First-principles data

Calculations on triclinic CF5NS2 (P-1, no. 2) (ε_biax = +2% in the (100) plane, all other strains zero) with r2SCAN+D3(BJ) (remark: doubtful) yield a direction-averaged hole mass mh (harmonic mean) of 5.810 m0.

Calculations on Hf2Zr2C3O (R-3m) (at 5 GPa) with HSE06 yield a DOS within ~0.2 eV of EF of 0.231 states/eV per atom.

Calculations on tetragonal Fe5BGe2 (I4/mcm, no. 140) (+2% equibiaxial strain in (100)) with PBEsol (remark: doubtful) yield a ΔE vs. the undeformed cell of 7.461 meV/atom.

With SOGGA, we obtain for cubic vanadium rhodium telluride (VRhTe) (F-43m, no. 216) an atomic volume of 18.4 A^3/atom.

Calculations on orthorhombic Mo-Co-Pt-Ni compound Mo4CoPt2Ni (Amm2, no. 38) with LDA yield a DOS within ~0.2 eV of EF of 1.037 states/eV per atom.

With PBEsol, we obtain for a 2D slab of titanium molybdenum sulfide (Ti2MoS6) (at the lattice parameters of W2MoS6) an E_vac − EF of 5.95 eV.

Calculations on tetragonal Mg-Zr-Ir-Rh compound MgZrIrRh (P-42m, no. 111) with LDA yield a DOS within ~0.4 eV of EF of 0.333 states/eV per atom.

With HSE06, we obtain for cubic V-Cu compound VCu3 (Pm-3m, no. 221) (at the lattice parameters of VIr3) a DOS within ~0.2 eV of EF of 0.274 states/eV per atom, a spin polarisation in the vicinity of the Fermi level of -20.82 % and a maximum spin magnetic moment on a single atom of 2.787 μ_B.